Calculated properties

reaction step from MoOF₄* and Si(CH₃)₃* to MoOF₃* and SiF(CH₃)₃* on the Mo(110) facet
functional: r²SCAN+rVV10//rev-vdW-DF2
remark: the same calculation in rev-vdW-DF2 missed its lab check; only an estimate, as no saddle converged
E_act vs. separately adsorbed reactants: 0.66 eV

reaction H2O* + O* → 2 OH* on Al-terminated γ-TiAl(110)
functional: optB88-vdW//rev-vdW-DF2
remark: the same calculation in rev-vdW-DF2 missed its lab check; the top lies below the separated reactants or products
E_act vs. separately adsorbed reactants: -0.07 eV

CH₃CO* + O* -> CH₂CO* + OH* on Ir (211)
functional: r²SCAN+rVV10//rev-vdW-DF2
remark: the same calculation in rev-vdW-DF2 missed its lab check; the barrier may be too low, as DFT didn't follow the whole path
E_act vs. separately adsorbed reactants: 1.65 eV

reaction Ta(N(CH3)2)3(NH2)* + H* → Ta(N(CH3)2)2(NH2)* + HN(CH3)2* on N-terminated ε-TaN(10-11)
functional: rev-vdW-DF2
remark: this method missed its lab check
E_act vs. separately adsorbed reactants: 2.10 eV

NH₃* + F* -> NH₂* + HF* on Co (0001)
functional: RPBE//rev-vdW-DF2
E_act vs. separately adsorbed reactants: 0.87 eV

reaction Ni(iPr-amd)2* + H* → Ni(iPr-amd)* + HiPr-amd* on Ni-terminated δ-Ni2Si(100) (axes b < a < c), HiPr-amd: N,N'-diisopropylacetamidine, iPr-amd: N,N'-diisopropylacetamidinate
functional: rev-vdW-DF2
remark: this method missed its lab check; only an estimate, as no saddle converged
E_act vs. separately adsorbed reactants: 1.33 eV

the reaction Al(C2H5)* + H* → Al* + C2H6* on Al/Co-terminated CoAl(110)
functional: optB88-vdW//rev-vdW-DF2
remark: the same calculation in rev-vdW-DF2 missed its lab check
E_act vs. separately adsorbed reactants: 1.92 eV

reaction Rh(acac)3* + H* → Rh(acac)2* + Hacac* on Si-terminated MnP-type RhSi(011) (axes b < a < c), Hacac: acetylacetone (enol), acac: acetylacetonate
functional: optB88-vdW//rev-vdW-DF2
remark: the same calculation in rev-vdW-DF2 missed its lab check; the path may rise further; only an estimate, as no saddle converged
E_act vs. separately adsorbed reactants: 0.91 eV

Al(C₂H₅)₃* + RuCl₂(CO)₃* → Al(C₂H₅)₃Cl* + RuCl(CO)₃* on RuAl(100) (Al termination)
functional: optB88-vdW//rev-vdW-DF2
remark: the same calculation in rev-vdW-DF2 missed its lab check; only an estimate, as no saddle converged
E_act vs. separately adsorbed reactants: 0.21 eV

the reaction RuCp2* + O* → Ru(Cp)* + cyclo[CH(O)CHCHCHCH]* on Ru(10-15)
functional: r²SCAN+rVV10//rev-vdW-DF2
remark: the same calculation in rev-vdW-DF2 missed its lab check; only an estimate, as no saddle converged
E_act vs. separately adsorbed reactants: 2.15 eV

surface reaction MoO₂Cl₂* + H* → MoO₂Cl* + HCl* on the Si-terminated Mo₃Si(110) surface
functional: r²SCAN+rVV10//rev-vdW-DF2
remark: the same calculation in rev-vdW-DF2 missed its lab check
E_act vs. separately adsorbed reactants: 1.18 eV

C₂H₅* + O* -> CH₃CH* + OH* on Rh (211)
functional: RPBE//rev-vdW-DF2
E_act vs. separately adsorbed reactants: 1.57 eV

reaction Si2H6* + Cl* → SiH3SiH2* + HCl* on Si-terminated ZrSi2(021) (axes c < a < b)
functional: rev-vdW-DF2
remark: this method missed its lab check; a pose with a barely broken bond is lower
E_act vs. separately adsorbed reactants: 1.58 eV

reaction Cu(acac)* + O* → Cu* + CH3C(O)2CHC(CH3)O* on Cu(111), acac: acetylacetonate
functional: RPBE//rev-vdW-DF2
remark: the saddle is only one stage's, and another may be higher; DFT didn't follow the whole path
E_act vs. separately adsorbed reactants: 1.89 eV

elementary step H₂O* + I* → HI* + OH* on Al/Rh-terminated RhAl(110)
functional: RPBE//rev-vdW-DF2
E_act vs. separately adsorbed reactants: 1.37 eV

reaction Sc(acac)2* + H* → Sc(acac)* + Hacac* on Al/Sc-terminated Al3Sc(111), Hacac: acetylacetone (enol), acac: acetylacetonate
functional: rev-vdW-DF2
remark: this method missed its lab check; the saddle is only one stage's, and another may be higher; the barrier may be too low, as DFT didn't follow the whole path; DFT didn't follow the whole path; the saddle is mainly another motion than the bond's breaking
E_act vs. separately adsorbed reactants: 2.69 eV

NbI₅* + SiI₃* → NbI₄* + SiI₄* on NbSi₂(101̄2) (Si termination)
functional: r²SCAN+rVV10//rev-vdW-DF2
remark: the same calculation in rev-vdW-DF2 missed its lab check; close to its periodic image, so may depend on the cell's size; further bonds break past the saddle
E_act vs. separately adsorbed reactants: 0.57 eV

reaction 2 NH2* → NH3* + NH* on N/Ti-terminated TiN(100)
functional: RPBE//rev-vdW-DF2
E_act vs. separately adsorbed reactants: 0.46 eV

conversion of Pt(CH₂CHCH₂)₂* + H* into Pt(CH₂CHCH₂)* + CH₃CHCH₂* on the Si-terminated PtSi(011) slab (bulk cell with b < a < c)
functional: r²SCAN+rVV10//rev-vdW-DF2
remark: the same calculation in rev-vdW-DF2 missed its lab check; the saddle is only one stage's, and another may be higher; DFT didn't follow the whole path
E_act vs. separately adsorbed reactants: 2.05 eV

SiF* + H* → HF* + Si* on the silicon-terminated (112) surface of tetragonal MoSi₂
functional: RPBE//rev-vdW-DF2
remark: the surface itself rearranges
E_act vs. separately adsorbed reactants: 2.00 eV

*AlI₃ + *CuCl → *AlClI₃ + *Cu on Al-terminated θ-phase CuAl₂(001)
functional: rev-vdW-DF2
remark: this method missed its lab check; further bonds break past the saddle; the top lies below the separated reactants or products
E_act vs. separately adsorbed reactants: 0.07 eV

the reaction CH3NC(CH3)NCH* + O* → CH3NC(CH3)NC* + OH* on Ni(111)
functional: rev-vdW-DF2
remark: this method missed its lab check
E_act vs. separately adsorbed reactants: 1.38 eV

surface reaction SiH₄* + Cl* → SiH₃* + HCl* on the Si-terminated TaSi₂(101̄2) surface
functional: rev-vdW-DF2
remark: this method missed its lab check; only an estimate, as no saddle converged
E_act vs. separately adsorbed reactants: 1.64 eV

elementary step NH₂* + O* → NH* + OH* on Co/Si-terminated CoSi(100)
functional: r²SCAN+rVV10//rev-vdW-DF2
remark: the same calculation in rev-vdW-DF2 missed its lab check; the energy of spin polarization is rev-vdW-DF2's; the slab's lower magnetic state isn't used
E_act vs. separately adsorbed reactants: 1.13 eV